Computed values

With LAK on r2SCAN geometries, we obtain for an In atom (neighbours O at 2.13, 2.13, 2.18, 2.21 and 2.23 Å; H at 1.86 Å; nearest metal Ga at 3.13 Å; 1.86 Å from the defect) at an O vacancy holding one H (charge -1; as H on metal; the missing O was bonded to 3 In and 1 Ga; nearest metals In at 1.6 Å, In at 1.7 Å, In at 2.5 Å, In at 3.3 Å and In at 3.4 Å) in amorphous In-Ga-Zn oxide (In:Ga:Zn = 4:1:1) (remark: such values missed their lab check, which had only other elements; a learned potential made the glass; it may ionize in a larger cell; metals trap two of the electrons, and in HSE06 such forms are almost never as stable as charge +1; the sign means little, as η is near 1) a quadrupole coupling C_Q of ¹¹⁵In of -115 MHz and a field-gradient asymmetry η of 0.90. With HSE06 ΔSCF on r2SCAN geometries, we obtain for an O atom (of a hydroxyl; neighbours Ga at 1.92 Å (which has 5 O), In at 2.18 Å (5 O); H at 0.971 Å; 0.97 Å from the defect) at interstitial H (charge -1; as a hydroxyl; nearest metals Ga at 2.4 Å, In at 2.7 Å, Ga at 2.7 Å, In at 2.9 Å and Ga at 3.2 Å) in a-InGaZnO4 (cooling rate 3 K/ps) (remark: a learned potential made the glass; it may ionize in a larger cell; metals trap two of the electrons, and in HSE06 such forms are almost never as stable as charge +1; without the cell's charged background, about 0.2 eV higher per unit of positive charge) a core-level O 1s binding-energy shift (relative to its element's mean in the defect-free film) of 1.22 eV. Calculations on the aqueous conversion of [TeO(OH)2(H2O)2] (square pyramidal, singlet) to [Te(OH)4(H2O)] (square pyramidal, singlet) (balanced with H2O(l)) with ωB97M-V/SMD//B3LYP-D4 with 12 explicit outer waters and a learned potential's vibrations (remark: not checked against measurements; unsure by about 10 kJ/mol) yield a standard Gibbs energy change at 25 °C of 9.0 kJ/mol. Calculations on the gas-phase dissociative ionization e⁻ + SnF(dmamp) → Sn(dmamp)⁺ + F + 2 e⁻ (dmamp: 1-dimethylamino-2-methyl-2-propoxo) with B2GP-PLYP-D3(BJ)//ωB97X-D3(BJ) (remark: not checked against measurements) yield a thermochemical threshold energy at 0 K of 10.71 eV. With DFT (r2SCAN), we obtain for an O atom (neighbours Ga at 1.93 Å (which has 3 O), Zn at 1.96 Å (3 O), Zn at 2.01 Å (4 O), Zn at 2.18 Å (6 O); 2.59 Å from the defect) at an O vacancy holding one H (charge 0; as H on metal; the missing O was bonded to 2 Ga and 2 Zn; nearest metals Ga at 1.8 Å, Ga at 1.8 Å, Zn at 2.3 Å, Zn at 2.3 Å and Zn at 3.5 Å) in amorphous gallium-zinc oxide (1:1 Ga:Zn) (remark: not checked against measurements; a learned potential made the glass; this form is never the stable one in HSE06) an isotropic ¹⁷O hyperfine coupling of -72.1 MHz, a principal ¹⁷O hyperfine value (smallest in size) of -60.0 MHz, a principal ¹⁷O hyperfine value (middle in size) of -60.6 MHz and a principal ¹⁷O hyperfine value (largest in size) of -95.8 MHz. With ωB97X-D3(BJ), we obtain for gaseous Ga(vinyl)3⁺ (doublet, cation of: trivinylgallium) a shortest Ga-C distance (center to ligand) of 1.907 Å, a longest Ga-C distance (center to ligand) of 2.181 Å, a smallest C-Ga-C angle of 104 degrees and a largest C-Ga-C angle of 148 degrees. With DFT (r2SCAN), we obtain for Ti at the coincidence interface between Al(111) and Ti-terminated TiN(111) (most compressed Al site substituted (one solute per 0.90 nm²), 13:12 commensurate cells, misorientation 16.1°, TiN strains -1.7% and -1.7%) (remark: not checked against measurements; an idealized interface, with no sites tried inside the TiN; may depend on the cell's size) a segregation energy from a substitutional site in bulk Al (negative if bound) of 0.07 eV. With DFT (LDA), we obtain for w-GaN:Sc with Sc at 33.3% of cation sites (uniform switching path through layered-hexagonal, (0001) film, ε_biax = -2%, one quasirandom Ga32Sc16N48 cell) a spontaneous polarization (half the charge switched along c) of 129.2 μC/cm².